[DFT-r2SCAN] V2AlC (vanadium aluminium carbide) in P6_3/mmc, #194, titanium substituting for aluminum (Ti_Al): Ti site moment, m(Ti) = 0 μB, relaxation volume ΔV_rel = 2.4 Å3, shortest Ti-V interatomic distance = 2.74 Å, shortest Ti-Al interatomic distance = 2.87 Å